First-principles data

Formula & Space group & Case & Method & Remark & Result \\
\hline
Mo4Ta3 & - & (001) film, parent-cubic {100} orientation, thickness of about 11 Å, with replacement of the outermost molybdenum by tungsten & MS-PBEl & - & DOS within ~0.2 eV of EF 1.522 states/eV per atom \\
BaCo2Si2 & - & (101) film, approximately 11 Å thick, indexed in the ordered unit cell, with Ge on the outermost Si sites & DFT (PBEsol) & - & DOS within ~0.2 eV of EF 0.733 states/eV per atom; spin polarisation near the Fermi level 1.16 %; max. atomic spin moment ms 0.503 μB \\
PtNiCu6 & C2/m & - & r2SCAN meta-GGA & - & DOS within ~0.2 eV of EF 0.391 states/eV per atom \\
hexagonal GaZr2 & P63/mmc, No. 194 & (10-10) face, slab thickness = 16.7 Å & HSE06 hybrid DFT & - & DOS within ~0.2 eV of EF 0.941 states/eV per atom \\
tetragonal Au2IrMg3 & P4/mmm, No. 123 & (110) face, slab thickness = 11.0 Å & r2SCAN+SOC & - & DOS within ~0.2 eV of EF 0.414 states/eV per atom \\
Ni2SnSb & - & (010) film, about 10 Å thick (on the ordered crystal's own axes) & N12 & - & DOS within ~0.2 eV of EF 0.592 states/eV per atom \\
Ba2Zn & - & (110) film, ~12 Å thick & DFT (PBEsol) & - & DOS within ~0.2 eV of EF 1.087 states/eV per atom \\
TiNbRu2 & P4/mmm & - & r2SCAN+D3(BJ)-ATM+SOC & - & DOS within ~0.2 eV of EF 0.769 states/eV per atom \\
orthorhombic Ag5Cu & Amm2, No. 38 & (010) face, slab thickness = 7.0 Å & r2SCAN meta-GGA & - & DOS within ~0.2 eV of EF 0.304 states/eV per atom \\
Sc2Ni6Si & C2/m & (110) surface, 8.6 Å film & DFT (PBEsol) & - & DOS within ~0.2 eV of EF 0.708 states/eV per atom \\
Sc4PdGa3 & P4/mmm & (110) surface, 4.7 Å film & HSE12 & - & DOS within ~0.2 eV of EF 0.798 states/eV per atom \\
rhombohedral Ag3Al3Co & R3m, No. 160 & (11-20) face, slab thickness = 4.3 Å & r2SCAN meta-GGA & doubtful: the cells may differ in a second way, such as a distortion that only some of them made, so their differences needn't come from the stated change & DOS within ~0.2 eV of EF 0.409 states/eV per atom; spin polarisation near the Fermi level 5.53 % \\
tetragonal C4NbTa2Ti & P4mm, No. 99 & (110) face, slab thickness = 11.0 Å & r2SCAN meta-GGA & - & DOS within ~0.2 eV of EF 0.351 states/eV per atom \\
orthorhombic Ni3Y2 & Cmce, No. 64 & (110) face, slab thickness = 4.4 Å & r2SCAN meta-GGA & - & DOS within ~0.2 eV of EF 0.691 states/eV per atom \\
orthorhombic Al2Ru3Ti & Cmmm, No. 65 & - & r2SCAN meta-GGA & - & DOS within ~0.2 eV of EF 0.648 states/eV per atom \\
tetragonal Cu5Pt4 & I4/mmm, No. 139 & (001) face, slab thickness = 7.6 Å & WC & - & DOS within ~0.2 eV of EF 0.942 states/eV per atom \\